First-principles data

tetragonal Al₂CoFe (#123), +2.25% biaxial strain in the (001) plane by TM -> DOS near E_F (about ±0.4 eV) 0.738 states/eV per atom, spin polarisation in the vicinity of the Fermi level -46.47 %, maximum site-projected spin moment 0.549 Bohr magnetons
tetragonal InPd₂Zn (#123) by r2SCAN+SOC -> DOS near E_F (about ±0.4 eV) 0.366 states/eV per atom
trigonal C₂Hf₂NTi (#156) by HSE06 -> DOS near E_F (about ±0.4 eV) 0.155 states/eV per atom
Sc3Pd2Ni (P4/mmm), neutral O interstitial, 24-atom cell by r2SCAN+rVV10 -> DOS near E_F (about ±0.4 eV) 0.591 states/eV per atom
BaIrNiZn (R3m) by r2SCAN+rVV10 -> DOS near E_F (about ±0.4 eV) 0.595 states/eV per atom
fcc HRu, Ti replacing Ru (Ti_Ru), 1 of 16 replaced by LDA -> DOS near E_F (about ±0.4 eV) 0.580 states/eV per atom
triclinic Hf₃N₈Zr₅ (#2), S replacing N (S_N) (site 2 of 4), 1 of 16 replaced by N12 -> DOS near E_F (about ±0.4 eV) 0.311 states/eV per atom
monoclinic Ga₈Ge (#12), Sn replacing Ga (Sn_Ga) (next to 8 Ga and 1 Ge), 1 of 24 replaced by HSE12s -> DOS near E_F (about ±0.4 eV) 0.378 states/eV per atom
tetragonal Ag₄In (#87) by SCAN+rVV10 -> DOS near E_F (about ±0.4 eV) 0.276 states/eV per atom
cubic Mn₅Ti₃ (#229) by mTASK -> DOS near E_F (about ±0.4 eV) 0.674 states/eV per atom
tetragonal BrClCuO₂Sr₂ (#107), K replacing Sr (K_Sr) (site 1 of 2), 1 of 10 replaced by HSE06 -> DOS near E_F (about ±0.4 eV) 0.117 states/eV per atom
monoclinic As₄CdGePbZn (#5) by HSE06 -> DOS near E_F (about ±0.4 eV) 0.090 states/eV per atom